DFT results

antipolar o-ZrO₂ (Pbca) with 12.5% of cation sites occupied by Sc and 6.25% by Mo, zero pressure, one Zr₂₆Sc₄Mo₂O₆₄ SQS; HSE06 on r2SCAN+rVV10 geometries (remark: not checked against measurements); offset of the highest occupied level from that of the polar Pca2_1 phase, aligned at the anions: -0.11 eV; ΔE_C relative to the polar Pca21 phase (aligned at the anions): -0.11 eV
Mn on C(111) diamond fully capped with H (one per top C atom), single-adatom limit; r2SCAN+rVV10; shortest interatomic distance to H at the equilibrium adsorption site (lowest in energy): 3.16 Å; height h at the preferred adsorption site, above the top atom of the clean surface: 2.82 Å; atoms-in-molecules (AIM) charge at the lowest-energy site: 0.04 e; adatom local spin magnetic moment, magnitude, by Hirshfeld analysis at the energetically most favorable site: 5.02 μ_B
the reaction SiH(CH3)3* → Si(CH3)3* + H* on Ru(0001) precovered with 5.9 Cl per nm², 1.02 nm² cell; rev-vdW-DF2 (remark: this method missed its lab check on clean surfaces' barriers); forward activation barrier from the adsorbed reactant: 0.26 eV
aminated monoclinic HfO₂(001) with 3.8 bridging NH₂ and 3.8 bridging OH per nm², band of the bend of OH bonded to two Hf (the higher in wavenumber of 2 such; one mode per cell) at the reacting site before the step N-H* + SiMe3(NMe2) → N-SiMe3* + HNMe2, in-plane cell area of 1.1 nm²; rev-vdW-DF2 (remark: such values missed their lab check in r2SCAN+rVV10); wave number (harmonic): 1197 cm⁻¹
hydrogen-passivated Si(111) surface with one H per outermost Si atom, reacted acetone (turned into C3H7O (with H from the slab, on Si)), adsorption density 0.87 nm⁻²; r2SCAN on r2SCAN+rVV10 geometries (remark: other products may be lower); ΔE_vac (adsorbate-covered minus adsorbate-free surface): -0.23 eV
α-quartz SiO2(0001) with 9.7 geminal silanols per nm², after 6.3 exchanges per nm² of OH for F, one impact of a neutral 25 eV Ar atom, incident along the normal, aimed at a point 0.1 Å from the highest Si atom, on a line that passes 1.10 Å from F 0.1 Å above the top and 1.50 Å from O 0.4 Å below the top, slab at 0 K, at the moment of the greatest force on the projectile; PBEsol on r2SCAN geometries (remark: not checked against measurements; one trajectory, not a mean); E_pot relative to the resting slab plus the isolated projectile: 8.45 eV
Si2Cl6 adsorbed on Ni-terminated δ-Ni2Si(100) (axes b < a < c) precovered with 22.9 Ni per nm², in-plane cell area 1.05 nm²; rev-vdW-DF2; closest Cl(ads)–Ni(surf) contact: 2.32 Å; maximum Cl-Si bond length within the adsorbate: 2.08 Å; d(Si–Si) in the adsorbate: 2.36 Å
the transition state of the gas-phase protolysis SiBr4 + (CH3)2NNH2 → SiBr3NHN(CH3)2 + HBr, singlet path; ωB97X-D3(BJ); absolute value of the imaginary frequency: 123 cm⁻¹; Hirshfeld partial charge summed over the first reactant's atoms: -0.34 e
diffusion of the interstitial N along the (112)[1-10] symmetric tilt grain boundary in θ-CuAl2; DFT-PBEsol (remark: not checked against measurements; some host atoms leave their sites in the lowest form); defect segregation energy, E_seg, from the CuAl₂ bulk to the boundary (negative for attraction): -0.13 eV
Al8SbAs7 [F-43m], interstitial C, an ordered alloy; r2SCAN with HSE06 band edges (remark: a lower state may be missing); ZPL energy for electron capture by the +1 charge state: 1.30 eV; relaxation energy for electron capture in charge state +1: 0.38 eV; average phonon energy for electron capture in charge state +1: 26 meV; lower-bound Huang-Rhys factor for capture of an electron by the defect with charge +1: 14.9; classical CC-diagram barrier to nonradiative electron trapping by a defect of charge +1: 0.55 eV; spectral width of the emission at T = 300 K (e⁻ capture, initial q = +1): 0.34 eV
hexagonal ZnO (P63mc) with I substituting for 6.25% of the O atoms (2.6×10²¹ cm⁻³), non-SOC calculation, ordered array of neutral impurities, host at its undoped r2SCAN lattice constants; HSE06 on r2SCAN geometries (remark: not checked against measurements; the structure may be peculiar to so small a cell); free electrons per dopant: 1
wurtzite gallium nitride [P6₃mc], (Li_Ga + Sc_Ga) complex, total spin moment of 2 μB in the 0 charge state and 1 μB in the -1 charge state; DFT-HSE06 (remark: the spin is unsure; from an extrapolated curve; such values missed their lab check); Franck–Condon relaxation energy in charge state 0 after a vertical transition from charge state -1: 0.51 eV; S (q = 0, from the q = -1 geometry): 12
clean Cu₂O(111) surface, surface Cu atom (bonded to 2 O, and to Si of the adsorbate; 0.3 Å below the adsorbate-free surface's top heavy atom) beside reacted Si2H6 (split into SiH3 (on Cu and O) and SiH3 (on Cu)), adsorption density 0.81 nm⁻²; r2SCAN on r2SCAN+rVV10 geometries (remark: another termination may be more stable; the surface is metastable, as it has a lower form; includes a rearrangement of the slab; other products may be lower); Bader charge on Cu in the ground state: 0.46 e; Bader charge on Cu in the core-hole state, including the charge of the hole: 1.00 e
MnCl2(10-14), reaction Mn(OCH3)2* → Mn vacancy + Mn(OCH3)2(g) at a top Mn atom (originally bonded to 5 Cl), 1.58 nm² cell; RPBE//r2SCAN+rVV10 (remark: not checked against measurements); energy change on desorption of the etch product: 1.52 eV
amorphous In-Zn-O with In:Zn = 1:2, Zn atom (neighbours O at 1.86, 1.88 and 1.93 Å; nearest metal Zn at 2.86 Å; 2.34 Å from the defect) at an O vacancy (charge +2; the missing O was bonded to 2 In and 2 Zn; nearest metals Zn at 2.1 Å, Zn at 2.3 Å, In at 2.4 Å, In at 2.4 Å and Zn at 2.8 Å); LAK on r2SCAN geometries (remark: such values missed their lab check; a learned potential made the glass; includes a lasting rearrangement of the glass); electric quadrupole interaction constant C_Q(⁶⁷Zn): 52.6 MHz; asymmetry parameter of the nuclear quadrupole interaction: 0.40
amorphous Ga-Zn-O with Ga:Zn = 1:2, O atom (neighbours Zn at 1.86 Å (which has 3 O), Zn at 1.95 Å (4 O), Zn at 1.96 Å (4 O), Zn at 2.08 Å (4 O)), melt-quench model no. 6, without defects; LAK ΔSCF on r2SCAN geometries (remark: not checked against measurements; a learned potential made the glass); O 1s core-level binding energy shift relative to the O average in the defect-free film: -0.22 eV
amorphous In-Ga-O with In:Ga = 1:5, O atom (bonded to 1 In and 2 Ga; 2.69 Å from the defect) at an O vacancy holding one H (charge +1; as H on metal; the missing O was bonded to 3 Ga; nearest metals Ga at 1.9 Å, Ga at 2.2 Å, Ga at 2.5 Å, Ga at 3.4 Å and Ga at 3.4 Å); HSE06 on r2SCAN geometries (remark: such values missed their lab check; a learned potential made the glass; includes a lasting rearrangement of the glass); C_Q(¹⁷O): 3.67 MHz
clean TiN(100) surface, surface N atom (bonded to 5 Ti, and to Ta of the adsorbate; 0.1 Å above the adsorbate-free surface's top heavy atom) beside the adsorbed product of the step Ta(NtBu)(NEt2)3 → Ta(NtBu)(NEt2)2* + NEt2*, adsorption density 0.86 nm⁻²; r2SCAN on r2SCAN+rVV10 geometries (remark: the product may have lower forms); Bader charge on N in the ground state: -1.86 e; Bader charge on N in the core-hole state, including the charge of the hole: -1.54 e
rutile tin dioxide [P4₂/mnm], (N_O + N_O) complex, charge 0, spin 1, about C2h symmetry, nucleus: O with 3 Sn at 2.04 to 2.08 Å, 2.66 Å from the atom with the most spin, mean of 2 alike; PBEsol on HSE06 geometries; Fermi contact hyperfine coupling a_iso of ¹⁷O: 2.61 MHz; ¹⁷O anisotropic HFCC A_aniso (A∥ = A_iso + 2A_aniso): -1.13 MHz; ¹⁷O quadrupolar coupling constant C_Q: 5.96 MHz; spin-up minus spin-down electron count in the atom's Voronoi cell: 0.007 electrons
monoclinic ZrO2 [P21/c], Ca on Zr's site next to Nb on Zr's site, in its lowest form at each charge; DD-r2SCAN (remark: the pair may not be bound; not checked against measurements); relaxation volume at charge -3, Fermi level at the top of the valence band: 12.7 Å3; defect relaxation volume in charge state -3 at E_F = E_CBM: 11.8 Å3
Nb4N3 [I4/mmm], Na migration by the vacancy mechanism, on Nb's site, paired with a vacancy of Nb; DFT-r2SCAN; Bader charge on Na at the saddle point: 0.80 e; magnetic moment of Na at the transition state: 0 μ_B; saddle-point relaxation volume: -1.3 Å3; shortest Na–N separation in the transition-state geometry: 2.23 Å; shortest Na–Nb separation in the transition-state geometry: 2.81 Å
Si₂H₆* → 2 SiH₃* over Si-terminated tetragonal MoSi₂(112) bearing 5.6 I atoms/nm², in-plane cell area 1.24 nm²; harmonic transition-state theory on optB88-vdW//rev-vdW-DF2 (remark: the same calculation in rev-vdW-DF2 missed its lab check on clean surfaces' barriers; the barrier may be far too high, as the path may not begin at the reactant's lowest pose; the surface itself rearranges; the layer rearranges into a higher form than its reference, and a lower one may exist; the search may have missed a lower arrangement of the layer); log10(reaction probability per collision from the gas) at 300 °C, site blocking by the layer ignored: -17.4
Si₀.₇₅Ge₀.₂₅(001)-(2×1) with all other surface sites capped by H, band of the symmetric Si-H stretch of SiH3 bonded to Si (2 modes per cell) at the reacting site after the step Si2H6(g) → SiH3* + SiH3* (at the two atoms of one dimer (bare Si and bare Si)), in-plane cell area of 2.4 nm²; DFT-PBEsol (remark: not checked against measurements; the product may have lower forms); I_IR per cell (E ⊥ surface): 29 km/mol
bilayer with ZrS₂ below and HfSSe above, AbC AcB stacking, HfSSe layered S-Hf-Se from the bottom, stacking written from the bottom layer up, anion sites capitalized, lattice mismatch fully accommodated by strain; HSE06-D3(BJ) on r2SCAN+rVV10 geometries (remark: not checked against measurements); out-of-plane potential difference (top minus bottom, in vacuum): -15.1 mV